First-principles data

one H2 molecule on free-standing graphene with a six-atom hole (one ring), in the van der Waals well | HSE06-D3(BJ) on r2SCAN+rVV10 geometries (remark: the molecule can also react with the sheet) | size of the largest atomic moment that opposes the main one (in its PAW sphere) 0.58 μB | size of the largest atomic moment (in its PAW sphere) 0.58 μB
isolated F atom on suspended monolayer h-BN with one B monovacancy, at the transition state for permeation | HSE06-D3(BJ) on r2SCAN+rVV10 geometries | size of the largest atomic moment that opposes the main one (in its PAW sphere) 0.64 μB | size of the largest atomic moment (in its PAW sphere) 0.64 μB | calculated gap between the filled and empty levels at Γ (in a periodic sheet of 71 atoms) 3.61 eV